With DFT (LDA), we obtain for N replacing S in Cd$_3$S$_2$Se (space group P$\bar{3}$m1, no. 164) (sublattice concentration 1/8) (remark: doubtful: it includes the strain energy of another functional's geometry) a substitution energy of 3.38 eV.

Calculations on Ti replacing Sc in cubic Laves phase ScNi$_2$ (sublattice concentration 1/8) with DFT-r2SCAN (remark: doubtful: it includes the strain energy of another functional's geometry) yield a substitution energy of 0.58 eV.

Calculations on Nb replacing Zr in ordered Hf$_{0.5}$Zr$_{0.5}$Se$_{1.5}$Te$_{0.5}$ (space group Pm, no. 6) (sublattice concentration 1/4) with r2SCAN+D3(BJ) yield a substitution energy of 2.37 eV.

With DFT (LDA), we obtain for Mo replacing Cr (6-fold site) in Cr$_2$F$_5$ (chromium(II,III) fluoride) (space group C2/c, no. 15) (sublattice concentration 1/8) a substitution energy of 2.01 eV.

Calculations on Zn replacing In in Pt$_5$InP (space group P4/mmm, no. 123) (sublattice concentration 1/4) with PET-OMat-S (machine-learned potential) yield a substitution energy of 0.14 eV.

Calculations on N replacing O (next to 4 Sn) in ordered Sn$_{0.5}$Ge$_{0.5}$O (space group P4/nmm, no. 129) (sublattice concentration 1/16) with rev-vdW-DF2 (remark: doubtful) yield a substitution energy of 4.02 eV.

With DFT (LDA), we obtain for Zn replacing Cd in ordered Mg$_{0.5}$Cd$_{0.5}$SnO$_3$ (space group R3, no. 146) (sublattice concentration 1/4) (remark: doubtful: it includes the strain energy of another functional's geometry) a substitution energy of -0.54 eV.

With DFT-r2SCAN, we obtain for C replacing N (next to 3 Al and 3 Y) in ordered YSc$_{0.5}$Al$_{0.5}$N$_2$ (space group R$\bar{3}$m, no. 166) (sublattice concentration 1/16) (remark: doubtful: it includes the strain energy of another functional's geometry) a substitution energy of 3.60 eV.

Calculations on As replacing Si (next to 4 Si) in GeSi$_2$ (space group P3m1, no. 156) (sublattice concentration 1/16) with DFT (LDA) yield a substitution energy of 0.45 eV.

Calculations on S replacing Cl in LuBi$_2$O$_4$Cl (space group P4/mmm, no. 123) (sublattice concentration 1/4) with DFT-PBE yield a substitution energy of 2.70 eV.

Calculations on Ga substituting for Ge (site 3 of 3) in Ge3Si5 (space group R3m) (1 in 12) with DFT-r2SCAN (remark: doubtful: it includes the strain energy of another functional's geometry) yield a substitution energy of 0.48 eV.

With DFT-PBEsol, we obtain for C replacing N in wurtzite indium nitride (sublattice concentration 1/18) a substitution energy of 3.28 eV.

With PET-OMat-S (machine-learned potential), we obtain for Sb replacing Pd in K$_2$PdCl$_4$ (potassium tetrachloropalladate(II)) (space group P4/mmm, no. 123) (sublattice concentration 1/4) a substitution energy of 0.23 eV.

Calculations on S replacing N (site 2 of 4) in alpha-silicon nitride (sublattice concentration 1/16) with DFT-PBE (remark: doubtful) yield a substitution energy of 5.73 eV.

Calculations on Na replacing Zr in HfZrTiN$_3$ (space group P3m1, no. 156) (sublattice concentration 1/4) with PET-OMat-S (machine-learned potential) yield a substitution energy of 2.12 eV.

Calculations on Co replacing Cu in Au$_3$CuNi$_2$Sn$_2$ (space group Amm2, no. 38) (sublattice concentration 1/4) with MACE-MPA-0 (machine-learned potential) (remark: doubtful: it relaxed to a cell whose proportions differ from the given one's by over 8%) yield a substitution energy of 0.56 eV.

With DFT-r2SCAN, we obtain for Hf replacing Ti in TiNiSi$_2$ (space group Pmmm, no. 47) (sublattice concentration 1/8) (remark: doubtful: it includes the strain energy of another functional's geometry) a substitution energy of 0.43 eV.

Calculations on Zn substituting for Ga in InGaPSb (space group R3m) (1 in 7) with MACE-MPA-0 (machine-learned potential) yield a substitution energy of 0.01 eV.

With SevenNet-0 (machine-learned potential), we obtain for O replacing C (site 2 of 6) in ordered HfTa$_{1.5}$Nb$_{0.5}$C$_3$ (space group Pm, no. 6) (sublattice concentration 1/12) a substitution energy of -2.90 eV.

Calculations on Cd replacing Ga in ordered ScIn$_{0.5}$Ga$_{0.5}$O$_3$ (space group R3, no. 146) (sublattice concentration 1/4) with DFT-r2SCAN yield a substitution energy of 4.09 eV.

Calculations on As replacing P (site 1 of 3) in NaGe$_3$P$_3$ (space group Pmc2$_1$, no. 26) (sublattice concentration 1/12) with DFT-PBEsol (remark: doubtful: it includes the strain energy of another functional's geometry) yield a substitution energy of 0.07 eV.

With optB88-vdW, we obtain for Hf replacing Ti in TiSiO$_4$ (titanium orthosilicate) (space group C2, no. 5) (sublattice concentration 1/6) (remark: doubtful: it includes the strain energy of another functional's geometry) a substitution energy of -0.60 eV.

Calculations on Pb replacing Sb (next to 3 Co and 1 Ni) in Mn$_2$CoNiSb$_2$ (space group R3m, no. 160) (sublattice concentration 1/8) with DFT (LDA) (remark: doubtful: it includes the strain energy of another functional's geometry) yield a substitution energy of 1.22 eV.

Calculations on Ir substituting for Co in Co (space group Fm-3m) (1 in 27) with DFT-PBEsol yield a substitution energy of 0.27 eV.